DFT results

1. a-HfO$_{2}$-coated a-InGaZnO$_{4}$, O atom (bonded to 3 Hf at 1.97 to 2.26 Å; 5.7 Å into the amorphous HfO2 from the interface) in a stack: r2SCAN ΔSCF on HSE06 geometries (remark: atoms' shifts narrowly missed their lab check; one small model of the interface) core-level O 1s binding-energy shift (relative to the mean line inside the amorphous HfO2) -0.34 eV
2. Ta$_{3}$N$_{5}$ (tritantalum pentanitride) (Cmcm), Pb$_{\mathrm{Ta}}$, 8f Wyckoff site, 6 N neighbours, mean distance 2.09 Å: r2SCAN with HSE06 band edges (remark: spin-orbit coupling matters here, and is left out; this method missed its lab check) transition level above valence band (+3/-1) 0.96 eV, transition level below conduction band (+3/-1) 1.31 eV